Simulation summary

Task: estimate the DFT (PBEsol) result for neutral antisite Ge on the Si sublattice (GeSi) (next to 4 Ge) in C1 Ge3 Si4 (Amm2, orthorhombic) (32-atom host supercell).
Answer: mean outward shift of the defect site's first shell of neighbours 0.040 Å and largest shift of a host atom 0.045 Å

Task: estimate the PET-OMAD-S (machine-learned potential) result for ordered Ta0.5Nb0.5N (C2, monoclinic).
Answer: elastic Debye temperature 606.5 K

Q: What does DFT (PBE) give for the (100) surface plane of ordered Zr0.5Ti0.5Ge0.5Si1.5 (C2, monoclinic) (10.9 Å thick layer)?
A: The work function is 4.00 eV.

Q: What does DFT (PBE) give for a neutral Si vacancy (site 9 of 9) in GeSi9 (Cm) (30-atom cell) (remark: doubtful)?
A: The calculated widest gap near the Fermi level is 0.277 eV.

Task: estimate the DFT (PBE) result for the (110) surface plane of altaite (PbTe) (11.5 Å thick layer).
Answer: electron affinity 4.20 eV
As measured, PbTe (cubic, Fm-3m) has an electron affinity of 4.6 eV (298 K).

Q: What does WC give for Te3Se5 (Pm-3m)?
A: The density of states within about 0.4 eV of the Fermi level is 0.546 states/eV per atom.

Q: What does r2SCAN+D3(BJ)-ATM give for the (010) surface plane of ordered In0.5Ga0.5N (Cm, monoclinic) (8.4 Å thick layer)?
A: The ionization potential is 5.65 eV.

Task: estimate the revPBE+D3(BJ) result for ordered Al0.5Ga0.5F3 (R-3, rhombohedral).
Answer: energy of mixing from GaF3 and AlF3 in the R-3c structure 6.993 meV/atom

Task: estimate the DFT (PBE) result for C2 La1 Re4 Si2 Y1 (Amm2, orthorhombic) (remark: doubtful: the cell and its end members may not have kept one structure).
Answer: energy of mixing from YRe2SiC and LaRe2SiC in the Cmcm structure 0.330 meV/atom

Q: What does HSE06@PBE give for the (010) surface plane of ordered Sn0.5Ge0.5O2 (Cmmm, orthorhombic) (13.3 Å thick layer)?
A: The calculated band gap is 2.25 eV.

Q: What does DFT (LDA) give for Te incorporated on the As sublattice (TeAs) in ordered KBeAs0.5P0.5 (P-6m2, hexagonal) (sublattice concentration 1/4) (remark: doubtful: it includes the strain energy of another functional's geometry)?
A: The substitution energy is 0.69 eV.

Task: estimate the DFT (PBE) result for a neutral P-on-As antisite (site 2 of 3) in In8PAs7 (R3) (32-atom cell).
Answer: mean outward shift of the defect site's first shell of neighbours -0.068 Å and largest shift of a host atom 0.087 Å